Calculated properties

- ScTaO4 (Cmmm): SevenNet-l3i5 (machine-learned potential) bulk modulus 194 GPa
- MnOTe (Imm2, #44), biaxially strained by -1% in the (001) plane: DFT (PBEsol) density of states within about 0.4 eV of the Fermi level 0.461 states/eV per atom, largest spin moment on one atom 2.828 μB, energy relative to the unstrained cell 1.187 meV/atom, mean in-plane stress, positive in tension -0.919 GPa